V3P [Pm-3n] by HSE06 hybrid DFT (remark: doubtful: the average over energy may be far from the value at the Fermi level itself, and can even change the other way) => DOS near EF (about ±0.2 eV) 0.291 states/eV per atom
Cu₂HgPbTe₄ [I4̄2m] by BEEF-vdW => DOS near EF (about ±0.2 eV) 0.345 states/eV per atom